{"formula": "zinc-blende SiC (3C, F-43m) containing 7.6×10²⁰ Al atoms/cm³ in place of 1.56% of the Si atoms", "case": "periodic neutral impurities, r2SCAN lattice of the undoped host", "xc": "DFT (r2SCAN)", "remark": "the same calculation in HSE06 missed its lab check", "effect of spin-orbit interaction on the optical effective mass m*_opt (pure host, rigid bands, equal hole count) [%]": 1}
{"formula": "scission of surface-bound CCCH2CH(O)CC into surface-bound CCCH2CHO and C2 on W(110)", "xc": "optB88-vdW//rev-vdW-DF2", "remark": "not checked against measurements", "ΔrE for separately adsorbed species [eV]": -0.25}
{"formula": "gas-phase fragmentation of precursor ion Hf(SH)3⁺ to product ion Hf(SH)2⁺ and neutral SH", "xc": "ωB97M-V//ωB97X-D3(BJ)", "remark": "not checked against measurements", "dissociation energy D_0 [eV]": 4.04}
{"formula": "amorphous SiO2 with 4.1 OH per nm²", "case": "reaction O-H* + Ru(EtCp)(dmpd) → O-Ru(EtCp)* + Hdmpd (Ru(EtCp)(dmpd) = (2,4-dimethylpentadienyl)(ethylcyclopentadienyl)ruthenium) at a full inhibitor layer of trimethoxy(propyl)silane (bound by Si(nPr)(OMe)3 + H* → SiC5H13O2* + CH4O; 2.8 per nm²), less one molecule per cell,, 1.45 nm² cell, gas at 10 Pa", "xc": "transition-state theory on HSE06-D3(BJ)//r2SCAN+rVV10", "remark": "not checked against measurements; one patch of a glass that a learned potential made; the slab has a lower form; with estimated vibrations", "activation energy for reaction out of the adsorbed state from the Arrhenius equation at 250 °C [eV]": 1.13, "log10 of the rate constant from the adsorbed state in s⁻¹ at 250 °C": 1.7, "base-10 logarithm of the reverse rate coefficient in s⁻¹ at 250 °C": 12.8, "EA (Arrhenius) for volatile product desorption at 250 °C [eV]": 1.02, "decadic logarithm of the rate constant for release of the gaseous product from the surface in s⁻¹ at 250 °C": 9.8, "log10 of the reaction probability per surface collision at 250 °C": -12.3}
{"formula": "the gas-phase protolysis GaF3 + HCOOH → Ga(HCOO)F2 + HF", "xc": "ωB97M-V//ωB97X-D3(BJ)", "remark": "this method missed its lab check on activation energies; the saddle lies below the separated products", "enthalpic barrier at 298 K from infinitely separated reactants along the singlet reaction path [kJ mol⁻¹]": -65.0}
{"formula": "atomic C on the stepped Mo(321) surface", "case": "1.8 C/nm², most stable site", "xc": "rev-vdW-DF2", "signed vertical distance of C above the clean slab's top atoms [Å]": 0.07, "r(C–nearest Mo) [Å]": 2.07, "Bader charge of the carbon atom [e]": -1.13}
{"formula": "amorphous indium gallium oxide with an atomic In:Ga ratio of 2:1", "case": "Ga atom (bonded to 5 O; 2.57 Å from the defect) at interstitial H (charge -1; as H on metal; nearest metals In at 1.9 Å, In at 1.9 Å, Ga at 2.5 Å, Ga at 2.6 Å and In at 3.2 Å)", "xc": "LAK on r2SCAN geometries", "remark": "such values missed their lab check; a learned potential made the glass; usually not the lowest form at this charge; includes a lasting rearrangement of the glass", "⁷¹Ga quadrupole coupling constant (C_Q) [MHz]": -12.6}
{"formula": "GaAs", "sg": "F-43m", "case": "ordered alloy with Sb on 1 of 8 As sites, neutral Ga8As7Sb cell of symmetry F-43m, in shear on (111) along [11-2], other stresses relaxed", "xc": "DFT (r2SCAN)", "ΔV/V0 at shear strain γ = 1.4% [%]": 0.0, "ΔV/V0 at shear strain γ = 3.5% [%]": 0.0, "ΔV/V0 at shear strain γ = 7% [%]": -0.1, "ΔV/V0 at shear strain γ = 10.5% [%]": -0.2, "ΔV/V0 at shear strain γ = 14% [%]": -0.3, "ΔV/V0 at shear strain γ = 17.5% [%]": -0.5}
{"formula": "the aqueous equilibrium [HfCl2(OH)4]²⁻ + Cl⁻ + H⁺ ⇌ [HfCl3(OH)3]²⁻ + H2O", "xc": "PBE0-D3(BJ)/SMD//B3LYP-D4 with 12 explicit outer waters", "remark": "not checked against measurements, and ωB97M-V/SMD's mean absolute error on binding constants is 1.8 log units", "base-10 logarithm of the equilibrium constant at 25 °C": 1.8}
{"formula": "rutile-structured TiO2 with 2 gallium substituted for titanium and 1 missing oxygen atom per 8 formula units", "case": "most stable ordering in the search, (001) layer under +2% equibiaxial strain, P1 phase, a ≤ b along the ideal rutile axes, evaluated for one domain at constant strain and 0 K", "xc": "DFT (LDA)", "remark": "the same calculation in r2SCAN+rVV10 missed its lab check; the cell is polar, so this may be a frozen ferroelectric's response; r2SCAN+rVV10 missed a lab check of how strain shifts anatase's soft mode; undoped rutile TiO2 comes out much too soft", "P_ind normal to the film (E = 1 MV/cm, softer sense) [μC/cm²]": 4.59, "energy stored per unit volume at a through-thickness field of 1 MV/cm of the softer polarity [J/cm³]": 2.29}
{"formula": "InGaZnO4 in a low-density amorphous state at 4.75 g/cm³", "case": "In atom (bonded to 5 O; 3.61 Å from the defect) at interstitial H (charge -1; as H on metal; nearest metals In at 1.8 Å, Ga at 2.8 Å, In at 3.1 Å, In at 3.1 Å and Zn at 3.2 Å)", "xc": "LAK on r2SCAN geometries", "remark": "such values missed their lab check, which had only other elements; a learned potential made the glass; usually not the lowest form at this charge", "nuclear quadrupole interaction constant C_Q(¹¹⁵In) [MHz]": 243}
{"formula": "tungsten mononitride", "sg": "Pm-3m, #221", "case": "dissolved Al, chemical potentials bounded by the elemental phases or spontaneous vacancy formation, competing compounds not considered", "xc": "PBEsol on r2SCAN geometries", "remark": "not checked against measurements; this route is in doubt", "equilibrium interstitial diffusion activation energy Q in the W-rich limit, measured from its lowest-energy site [eV]": 7.49, "equilibrium interstitial diffusion activation energy Q in the N-rich limit, measured from its lowest-energy site [eV]": 7.49}